First-principles data

Formula & Symmetry & Case & Method & Bulk modulus [GPa] \\
\hline
ordered AlP$_{0.5}$As$_{0.5}$ & P-4m2 & on the lattice of Ga2PAs & GGA-PBE & 71 \\
Ag1 Bi1 In1 Ni2 & P3m1 & - & SevenNet-0 (machine-learned potential) & 87 \\
Si1 Ti1 & Fm-3m & - & DFT-LDA & 130 \\
TaNbP2 & Imm2 & - & PET-OMat-S (machine-learned potential) & 196 \\